Computed values

With PBEsol, we obtain for orthorhombic FrNa3I4 (space group Cmmm) a mean electron effective mass of 0.29 m_e.
Calculations on tetragonal RuRh2Al3 (space group P4/mmm) with AM05 yield a formation energy of -0.97 eV/atom.
Calculations on trigonal ZrSn2S3Se3 (space group P3m1) ((0001)-plane biaxial strain: -1%) with r²SCAN+D3(BJ)-ATM yield a volume of 24.5 Å³/atom.
With r²SCAN, we obtain for hexagonal SrPtGa (space group P6_3/mmc) a phonon-limited resistivity at 300 K of 20.8 μΩ cm.